When tetragonal Al1 As4 Ga2 In1 (space group I-4) is calculated with GW (G0W0 from PBEsol), the theoretical E<sub>gap</sub> is 1.33 eV.
Experimentally, unstrained S1 Se1 Ta1 (1T, P-3m1) has a band gap of 0 eV (a metal, no gap). When monoclinic S1 Se1 Ta1 (space group P2/m) (on the lattice of PtSeS) is calculated with DFT-HSE06, the theoretical E<sub>gap</sub> is 0.00 eV.
When monoclinic As2 Au2 Cs1 K3 (space group Pm) is calculated with TASK, the theoretical E<sub>gap</sub> is 1.79 eV.
When trigonal Sc<sub>2</sub>O<sub>2</sub>S (scandium oxysulphide) (space group P-3m1) (+3% biaxial strain in the (0001) plane) is calculated with mBJ, the theoretical E<sub>gap</sub> is 3.19 eV.